First-principles data

HSE06 on r2SCAN geometries predicts that an O vacancy (charge +1; the missing O was bonded to 1 In and 2 Ga; nearest metals Ga at 1.8 Å, In at 2.1 Å, Ga at 2.6 Å, Ga at 3.4 Å and Ga at 3.7 Å) in amorphous In-Ga-Zn-O (In:Ga:Zn = 2:3:1) (remark: not checked against measurements; a learned potential made the glass; this form is never the stable one in HSE06) has a standard deviation of the full EPR spectrum due to In, Ga and H hyperfine splittings of 176.8 mT, a square root of the second central moment of the full EPR spectrum due to In, Ga and H hyperfine interactions without the nucleus contributing most of 37.9 mT and a spin PR (fraction of the ~170-atom supercell) of 0.048. r2SCAN gives an O vacancy holding one H (charge 0; as H on metal; the missing O was bonded to 1 In, 1 Ga and 1 Zn; nearest metals Zn at 1.9 Å, In at 2.3 Å, Ga at 3.2 Å, In at 3.7 Å and In at 3.8 Å) in amorphous InGaZnO4 of low density (5.24 g/cm³) (remark: not checked against measurements; a learned potential made the glass; it may ionize in a larger cell; this form is never the stable one in HSE06) a standard deviation of the full EPR spectrum due to In, Ga and H hyperfine splittings of 320.6 mT, a square root of the second central moment of the full EPR spectrum due to In, Ga and H hyperfine interactions without the nucleus contributing most of 107.8 mT and a spin PR (fraction of the ~170-atom supercell) of 0.129.